Compound; Case; Theory; Remark; Top optical phonon [cm⁻¹]
hcp cobalt; +1.2% biaxial strain in the (0001) plane; DFT (PBEsol); without LO-TO splitting; 267